Simulation summary

Calculations on cubic Cd2LaCa (Fm-3m) (fixed CaLaRh2 cell) with r²SCAN yield a near-Fermi-level density of states (DOS, window half-width ≈ 0.2 eV) of 0.530 states/eV per atom, an average Fermi velocity of 5.846 10⁵ m/s, a polarization-averaged intraband plasma energy of 4.925 eV and a ρ × λ (directional average) of 12.75 10⁻¹⁶ Ω m².
Calculations on monoclinic Cu3Hg2 (C2/m) with HISS yield a near-Fermi-level density of states (DOS, window half-width ≈ 0.2 eV) of 0.228 states/eV per atom.
With LDA, we obtain for cubic Hf4N (Pm-3m) a near-Fermi-level density of states (DOS, window half-width ≈ 0.2 eV) of 0.879 states/eV per atom.
Calculations on FeB-type TiSi with HSE06 yield a near-Fermi-level density of states (DOS, window half-width ≈ 0.2 eV) of 0.206 states/eV per atom.